DFT results

1. rhombohedral bismuth telluride in R-3m, C on the Te site (CTe), Wyckoff position 6c, coordinated by 3 Bi and 2 Te at 3.36 Å on average: DFT-HSE06 (remark: this charge state isn't settled) distance from the C atom to its nearest neighbour, Bi (charge -2) 2.25 Å, displacement of the C atom from the lattice site (charge -2) 0.71 Å